(001)-oriented anatase TiO₂/GeO₂ superlattice, P-4m2 symmetry, alternating blocks of 3 and 1 cation planes, mechanically free
functional: DFT-LDA
remark: not checked against measurements
theoretical band-gap energy: 2.00 eV

La-Ta co-doped m-HfO₂ (P21/c), 12.5 cat% La and 12.5 cat% Ta, zero pressure, one Hf₂₄La₄Ta₄O₆₄ SQS
functional: HSE06 hybrid DFT
remark: not checked against measurements
theoretical band-gap energy (counting any defect levels): 5.01 eV

antipolar orthorhombic (Pbca) HfO2 with Ce on 12.5% of the cation sites, with the dopants clustered on neighbouring sites, Hf₂₈Ce₄O₆₄ periodic cell, no epitaxial constraint, relaxed lattice
functional: r2SCAN meta-GGA
remark: not checked against measurements
theoretical band-gap energy (counting any defect levels): 2.39 eV

beryllium-doped Zn₀.₆₇Mg₀.₃₃O, rocksalt phase, doping level 16.7% of cation sites, zero pressure, one Zn₂₄Mg₁₆Be₈O₄₈ SQS
functional: DFT (PBEsol)
remark: the same calculation in HSE06 missed its lab check
theoretical band-gap energy (counting any defect levels): 1.85 eV

perovskite-phase SrTiO₃, (001) film clamped to the lattice of SrNbO3, space group Ima2
functional: DD-PBE0 on r2SCAN+rVV10 geometries
remark: not checked against measurements
theoretical band-gap energy: 4.05 eV

Ge-substituted AlN in the zinc blende structure, 12.5% of cation sites, charge-balanced by empty cation sites (4.17% of cation sites), zero pressure, one Al₄₀Ge₆N₄₈ SQS
functional: DFT (PBEsol)
remark: the same calculation in HSE06 missed its lab check
theoretical band-gap energy (counting any defect levels): 1.79 eV

Sr₃Ti₂O₇ member of the Ruddlesden-Popper homologous series, (001) layer biaxially strained by -0.5%, I4/mmm space group
functional: DFT-LDA
remark: not checked against measurements
theoretical band-gap energy: 1.95 eV

w-AlN:Sc with Sc at 33.3% of cation sites, zero pressure, one Al₃₂Sc₁₆N₄₈ SQS
functional: DFT (PBEsol)
remark: the same calculation in HSE06 missed its lab check
theoretical band-gap energy (counting any defect levels): 3.19 eV

tetragonal ZrO₂ (P42/nmc) whose cation sites are 6.25% Gd and 6.25% Ga and whose O sites are 3.12% vacant for charge compensation, zero pressure, one Zr₂₈Gd₂Ga₂O₆₂ SQS
functional: DFT-LDA
remark: not checked against measurements; 4f levels left out
theoretical band-gap energy (counting any defect levels): 3.90 eV

a (001) superlattice of rock-salt MgO and BeO, 3 and 1 cation planes in turn, stress-free, space group P21
functional: DD-PBE0 on r2SCAN+rVV10 geometries
remark: not checked against measurements; functionals give different space groups
theoretical band-gap energy: 7.75 eV

vertical heterostructure of WS₂, MoS₂ and WS₂ monolayers stacked AbA BaB AbA from the bottom up, stacking order: bottom → top, anions: uppercase, in-plane lattices: strained to match
functional: HSE06 on r2SCAN+rVV10 geometries
remark: not checked against measurements
theoretical band-gap energy: 1.53 eV

layered hexagonal (held flat) Al0.83Sc0.17N with In on 16.7% of the cation sites, stress-free, one quasi-random Al32Sc8In8N48 cell
functional: DFT (PBEsol)
remark: the same calculation in HSE06 missed its lab check
theoretical band-gap energy (counting any defect levels): 2.00 eV

Pbca-ZrO₂ (antipolar orthorhombic polymorph), on a (001) polar-phase template at -1% epitaxial strain, each phase in its own minimum-energy orientation
functional: HSE06 on r2SCAN+rVV10 geometries
remark: not checked against measurements
theoretical band-gap energy: 5.50 eV

rutile-structured TiO₂, (110) film strained 25% of the way to the lattice of SnO2, space group Imma
functional: DD-PBE0 on r2SCAN+rVV10 geometries
remark: not checked against measurements; its symmetry isn't settled
theoretical band-gap energy: 3.03 eV

rutile TiO₂–HfO₂ with (100) superlattice ordering, alternating 3 and 3 cation planes, zero stress, space group P2
functional: DD-PBE0 on r2SCAN+rVV10 geometries
remark: not checked against measurements
theoretical band-gap energy: 3.81 eV

polar orthorhombic (Pca21) HfO2 with Ti on 12.5% of the cation sites, stress-free, one quasi-random Hf28Ti4O64 cell
functional: HSE06 on r2SCAN+rVV10 geometries
remark: not checked against measurements
theoretical band-gap energy (counting any defect levels): 4.59 eV

polar orthorhombic (Pca21) Hf0.5Zr0.5O2 with Y on 3.12% of the cation sites, Gd on 3.12% of the cation sites and compensating vacancies on 1.56% of the O sites, stress-free, one quasi-random Hf15Zr15YGdO63 cell, uniform polarization reversal through the tetragonal structure
functional: HSE06 on r2SCAN+rVV10 geometries
remark: 4f levels left out
theoretical band-gap energy (at the transition state): 5.26 eV

P42/nmc tetragonal ZrO₂, Ga on 6.25% of cation sites, compensating O vacancies on 1.56% of O sites, lattice-matched to the polar phase's (111) plane under +2% biaxial strain, own minimum-energy orientation, cation disorder from a single Zr₃₀Ga₂O₆₃ SQS
functional: DFT (PBEsol)
remark: not checked against measurements; the tetragonal cell is distorted, and is tetragonal only on average
theoretical band-gap energy (counting any defect levels): 3.88 eV

w-GaN:Y with Y at 16.7% of cation sites, film orientation (0001), -3% biaxial strain, Ga₄₀Y₈N₄₈ simulation cell, one quasi-random structure
functional: r2SCAN+rVV10
remark: the same calculation in HSE06 missed its lab check
theoretical band-gap energy (counting any defect levels): 2.37 eV

La-Nb co-doped m-ZrO₂ (P21/c), 6.25 cat% La and 6.25 cat% Nb, lattice-matched to the polar phase's (001) plane under -2% biaxial strain, own minimum-energy orientation, cation disorder from a single Zr₂₈La₂Nb₂O₆₄ SQS
functional: r2SCAN+rVV10
remark: not checked against measurements
theoretical band-gap energy (counting any defect levels): 3.58 eV

3-layer stack of WSi2N4 in AbBcBbA BcCaCcB CaAbAaC stacking, stacking sequence read from the bottom up, capital letters denote anions
functional: HSE06 on r2SCAN+rVV10 geometries
remark: not checked against measurements
theoretical band-gap energy: 2.47 eV

monoclinic (P21/c) HfO₂ where Gd and Ce occupy 6.25% and 3.12% of the cation sites and compensating vacancies occupy 1.56% of the O sites, zero pressure, one Hf₂₉Gd₂CeO₆₃ SQS
functional: HSE06 on r2SCAN+rVV10 geometries
remark: not checked against measurements; 4f levels left out
theoretical band-gap energy (counting any defect levels): 3.59 eV

monoclinic (P21/c) Hf0.5Zr0.5O2 with Ca on 3.12% of the cation sites and compensating vacancies on 1.56% of the O sites, clamped to the polar phase's (111) plane at +3% biaxial strain, in its own lowest orientation, one quasi-random Zr16Hf15CaO63 cell
functional: r2SCAN+rVV10
remark: not checked against measurements
theoretical band-gap energy (counting any defect levels): 4.02 eV

rock salt GaN with Zn on 16.7% of the cation sites and Zr on 16.7% of the cation sites, stress-free, one quasi-random Ga32Zn8Zr8N48 cell
functional: HSE06 on r2SCAN+rVV10 geometries
remark: this method missed its lab check
theoretical band-gap energy (counting any defect levels): 2.70 eV